First-principles data

Task: estimate the rev-vdW-DF2 result for the band of the skeletal bend at C bonded to two C and N (mixed with the bend of CH bonded to two C; the highest in wavenumber of 4 such; one mode per cell) at the reacting site after the step OH* + aniline → NHPh* + H2O on OH-covered monoclinic HfO2(-111) (2.3 terminal OH nm⁻², 2.3 bridging OH nm⁻²) (1.3 nm² per periodic cell) (remark: such values missed their lab check in r2SCAN+rVV10; the product may have lower forms).
Answer: harmonic normal-mode frequency 747 cm^-1